DFT results

* Nb6RuPd (I4/mmm): r²SCAN EFG Vzz (Ru) -13.1 ×10²¹ V/m², EFG asymmetry parameter η at the Ru site 0.00, unsigned quadrupole coupling constant (QCC) of Ru 146 MHz, highest Ru NQR frequency 43.8 MHz, EFG Vzz (Pd) -7.46 ×10²¹ V/m², EFG asymmetry parameter η at the Pd site 0.00
* monoclinic Ba₂InSn (P2₁/m): r²SCAN EFG Vzz (In) -5.62 ×10²¹ V/m², EFG asymmetry parameter η at the In site 0.03, unsigned quadrupole coupling constant (QCC) of In 105 MHz, highest In NQR frequency 17.5 MHz, EFG Vzz (Sn) -9.54 ×10²¹ V/m², EFG asymmetry parameter η at the Sn site 0.76
* tetragonal Cs₂PbBr₂Cl₄ (I4/mmm): r2SCAN+rVV10 EFG Vzz (Br) 42.3 ×10²¹ V/m², EFG asymmetry parameter η at the Br site 0.00, unsigned quadrupole coupling constant (QCC) of Br 316 MHz, highest Br NQR frequency 158 MHz, EFG Vzz (Cl) 16.9 ×10²¹ V/m², EFG asymmetry parameter η at the Cl site 0.04
* monoclinic PdHBr₄ (C2/c): r2SCAN+rVV10 EFG Vzz (H) 0.49 ×10²¹ V/m², EFG asymmetry parameter η at the H site 0.08, unsigned quadrupole coupling constant (QCC) of H 0.034 MHz, highest H NQR frequency 0.026 MHz
* trigonal W₂MoSe₄S₂ (P3m1): r2SCAN+rVV10 EFG Vzz (Mo) -6.24 ×10²¹ V/m², EFG asymmetry parameter η at the Mo site 0.00, unsigned quadrupole coupling constant (QCC) of Mo 3.32 MHz, highest Mo NQR frequency 0.996 MHz
* rhombohedral Sr₃BiO₆ (R3̄): r²SCAN EFG Vzz (Bi) -5.78 ×10²¹ V/m², EFG asymmetry parameter η at the Bi site 0.00, unsigned quadrupole coupling constant (QCC) of Bi 59.0 MHz, highest Bi NQR frequency 9.84 MHz, EFG Vzz (O) 6.20 ×10²¹ V/m², EFG asymmetry parameter η at the O site 0.51
* orthorhombic CuNi₂SeS₂ (Cmc2₁): r²SCAN EFG Vzz (Cu) 2.67 ×10²¹ V/m², EFG asymmetry parameter η at the Cu site 0.17, unsigned quadrupole coupling constant (QCC) of Cu 14.2 MHz, highest Cu NQR frequency 7.12 MHz, EFG Vzz (Ni) -4.04 ×10²¹ V/m², EFG asymmetry parameter η at the Ni site 0.89
* trigonal HfZr₂Mn₈Al (P3m1): r²SCAN EFG Vzz (Hf) -8.18 ×10²¹ V/m², EFG asymmetry parameter η at the Hf site 0.42, unsigned quadrupole coupling constant (QCC) of Hf 666 MHz, highest Hf NQR frequency 140 MHz, EFG Vzz (Al) -1.10 ×10²¹ V/m², EFG asymmetry parameter η at the Al site 0.82